With r²SCAN+rVV10, we obtain for a loss peak (mostly the Si-O stretch of O bonded to Ge and Si; the lower in wavenumber of 2 such) in the infrared difference spectrum (after less before, reacting groups only, field normal to the surface, 20 cm-1 line width) of the step Ge-O-H* + HfCl4 → Ge-O-HfCl3* + HCl (earlier: GeCl4 binds at O-H and loses Cl as HCl, then H2O replaces the grafted group's Cl with OH, releasing HCl (three times)) on hydroxylated (101) face of α-cristobalite SiO2 with 4.9 OH nm⁻² present as single silanols (1.6 nm² cell) (remark: not checked against measurements; the product may have lower forms) an IR band strength lost per cell, taken as that of one line with the same peak amplitude of 74 km/mol.